Computed values

Formula	Symmetry	System	Functional	Remark	Result	measured
body-centered cubic elemental potassium	-	-1% biaxial strain in the (001) plane	DFT (r2SCAN)	-	resistivity from phonons at 300 K (in the basal plane) 3.433 μΩ cm; resistivity from phonons at 300 K (along c) 3.500 μΩ cm; electron-phonon coupling constant λ 0.107; electrons' mean free path at 300 K 66.19 nm	unstrained K (Im-3m): resistivity 6.15 μΩ cm (DC), resistivity 7 μΩ cm (273 K), electron–phonon coupling constant 0.13 (recommended thermodynamic lambda)
trigonal MgMn3Se3Te	P3m1, no. 156	-	DFT (r2SCAN)	not the ground state	magnetic moment 1.88 μB/atom	-
tetragonal MgY2Ag intermetallic	P4/mmm, no. 123	-	LDA+SOC	-	density of states within about 0.2 eV of the Fermi level 1.109 states/eV per atom; mean Fermi velocity 2.550 10⁵ m/s	-
Al2NP	R3m	-2.4% biaxial strain in the (0001) plane	r2SCAN+D3(BJ)	-	energy relative to the unstrained cell 14.90 meV/atom; mean in-plane stress, positive in tension -6.492 GPa	-